Calculated properties

crystal; case; method; remark; result
gas-phase reaction CoCp(CO) + Si(OH)3(Si(OH)3) → Co(Si(OH)3)2Cp(CO); "second reactant: a molecular model of an oxygen vacancy, which is an Si-Si bond; surface modeled: silica"; PBE0-D3(BJ) on a saddle from the learned potential OrbMol-v2; "not checked against measurements; DFT didn't confirm this saddle"; triplet-path energy of transition state 2 of 2 relative to the isolated reactants (electronic, no ZPE) -21.6 kJ mol⁻¹
gas-phase insertion Ru(CH3)Cp(CO)2 + SiCl2 → Ru(SiCl2CH3)Cp(CO)2; -; r2SCAN-D4 on a saddle from the learned potential OrbMol-v2; "not checked against measurements; DFT didn't confirm this saddle"; saddle-point electronic energy on the singlet PES relative to the reactant asymptote 66.2 kJ mol⁻¹
ligand redistribution RhH2Cl(g) + BH3(g) → RhH3(g) + BH2Cl(g); -; ωB97M-V on a saddle from the learned potential OrbMol-v2; "not checked against measurements; DFT didn't confirm this saddle"; saddle-point electronic energy on the singlet PES relative to the reactant asymptote -106.2 kJ mol⁻¹
ligand redistribution Ti(CH3)Cl3(g) + AlI3(g) → TiCl3I(g) + Al(CH3)I2(g); -; PW6B95-D3(BJ) on a saddle from the learned potential OrbMol-v2; "not checked against measurements; DFT didn't confirm this saddle"; saddle-point electronic energy on the singlet PES relative to the reactant asymptote 2.5 kJ mol⁻¹
gas-phase reaction MoOCl4 + Si(OH)3(Si(OH)3) → MoO(Si(OH)3)Cl3 + SiCl(OH)3; "second reactant: a molecular model of an oxygen vacancy, which is an Si-Si bond; surface modeled: silica"; ωB97M-V on a saddle from the learned potential OrbMol-v2; "not checked against measurements; DFT didn't confirm this saddle"; saddle-point electronic energy on the singlet PES relative to the reactant asymptote 100.3 kJ mol⁻¹
the gas-phase insertion Ta(CH3)3Cl2 + SiF2 → Ta(SiF2CH3)(CH3)2Cl2; -; r2SCAN-D4 on a saddle from the learned potential OrbMol-v2; "not checked against measurements; DFT didn't confirm this saddle"; saddle-point electronic energy on the singlet PES relative to the reactant asymptote -23.7 kJ mol⁻¹
formation of Sn(SiHCl2)Cl3 from SnCl4 and SiHCl via gas-phase insertion; -; r2SCAN-D4 on a saddle from the learned potential OrbMol-v2; "not checked against measurements; DFT didn't confirm this saddle"; saddle-point electronic energy on the singlet PES relative to the reactant asymptote -32.9 kJ mol⁻¹
the gas-phase abstraction Mo(PhEt)2 + OH → Mo(cyclo[C(CH2CH2)CHCHCHCHCH])(PhEt) + H2O; PhEt: ethylbenzene; PW6B95-D3(BJ) on a saddle from the learned potential OrbMol-v2; "not checked against measurements; DFT didn't confirm this saddle"; E_elec(TS) − E_elec(separated reactants) on the doublet surface -18.7 kJ mol⁻¹
reaction of Pt(CH3)F(CO)2 with HF to form PtF2(CO)2 and CH4 in the gas phase; -; r2SCAN-D4 on a saddle from the learned potential OrbMol-v2; "not checked against measurements; DFT didn't confirm this saddle"; saddle-point electronic energy on the singlet PES relative to the reactant asymptote 154.0 kJ mol⁻¹
gas-phase reaction MoO2(acac)2 + C6H5OH → MoO2(OC6H5)(acac) + Hacac; "second reactant: a molecular model of a phenolic hydroxyl; surface modeled: an oxidised carbon mask, or a resist; Hacac: acetylacetone (enol), acac: acetylacetonate"; r2SCAN-D4 on a saddle from the learned potential OrbMol-v2; "not checked against measurements; DFT didn't confirm this saddle"; saddle-point electronic energy on the singlet PES relative to the reactant asymptote -9.9 kJ mol⁻¹